According to RPBE//r²SCAN+rVV10, the etch step *RuO2 + *Cl → RuO2Cl(g) (the Ru is an adatom, and takes Cl from the terrace) on Ru(0001) whose terrace holds 1.0 Cl atoms per nm² (lateral cell area of 1.01 nm²) (remark: not checked against measurements; the open-shell product is less sure) has an energy of reaction with the products at infinite separation of 3.46 eV and a product desorption energy, starting from its lowest-energy adsorption mode found of 3.04 eV.
At the r²SCAN+rVV10//rev-vdW-DF2 level, CCHCHCCCO* → CCHCHCC* + CO* on Mo(111) (remark: not checked against measurements) shows a ΔrE for separately adsorbed species of -0.17 eV.
At the optB88-vdW//rev-vdW-DF2 level, the reaction Rh(chd)* + O* → Rh* + cyclo[CH(O)CHCH2CH2CHCH]* on Rh(211) (chd: 1,3-cyclohexadiene) (remark: this method puts whole depositions too far uphill) shows a ΔrE for separately adsorbed species of 1.35 eV.
At the optB88-vdW//rev-vdW-DF2 level, cyclo[CCCHCHCHCH]* → CCHCHCHCHC* on Ir(111) (remark: not checked against measurements) shows a ΔrE for separately adsorbed species of -0.36 eV.
According to RPBE//r²SCAN+rVV10, the reaction O-SiMe2(NMe2)* → O-SiHMe2* + MeN=CH2 (β-hydride elimination; following O-H* + SiMe2(NMe2)2 → O-SiMe2(NMe2)* + HNMe2; the grafted Si is bonded to one O of the surface) on α-cristobalite SiO2(101) surface with a single-silanol density of 4.9 nm⁻² (1.63 nm² slab cell) (remark: not checked against measurements) has an E_rxn to fully separated products of 1.48 eV, a surface reaction energy excluding product desorption of 1.60 eV and a product desorption energy of -0.13 eV.